Simulation summary

[r2SCAN+rVV10] Hg1 S3 Sb1 (space group P1̄, no. 2): density = 5.70 g cm⁻³, E_compound − E_competing phases = 67 meV atom⁻¹, crystal binding energy relative to isolated atoms = 2.73 eV per atom
[r2SCAN+rVV10] rocksalt LaSb: density = 6.21 g cm⁻³, E_compound − E_competing phases = -270 meV atom⁻¹, crystal binding energy relative to isolated atoms = 5.03 eV per atom, electronic DOS g(E_F) = 0.07 per eV per atom [lab value: cohesive energy = 913 kJ/mol (heats of formation)]